DFT results

formula, case, method, remark, polar displacement of the metals along the metal-oxygen chain axis [Å]
monolayer NbOI₂ in the NbOI₂-type structure, "biaxial strain ε = -2%, relaxation started from a polar configuration", DFT-LDA, the same calculation in r2SCAN+rVV10 missed its lab check; it has no polar well, 0.000
NbOI₂-type NbOCl₂ monolayer, "at +2% strain along the halogen-bridged axis with the other axis held, relaxed from a polar start", r2SCAN meta-GGA, the same calculation in r2SCAN+rVV10 missed its lab check, 0.131
an NbOI2-type monolayer of NbOBr2, relaxed from a polar start, DFT (PBEsol), the same calculation in r2SCAN+rVV10 missed its lab check, 0.101